DFT results

rhombohedral S2W, interstitial W; r2SCAN+rVV10 with HSE06 band edges (remark: further charges may be stable); transition level above valence band (+2/+1): 0.34 eV; transition level below conduction band (+2/+1): 1.27 eV; transition level above valence band (+1/0): 0.89 eV; transition level below conduction band (+1/0): 0.72 eV
Ba2Si [Pnma], Si vacancy; DD-RSH-CAM (remark: further charges may be stable); transition level above valence band (+2/+1): 0.17 eV; transition level below conduction band (+2/+1): 0.01 eV; transition level above valence band (+1/0): 0.18 eV; transition level below conduction band (+1/0): 0.00 eV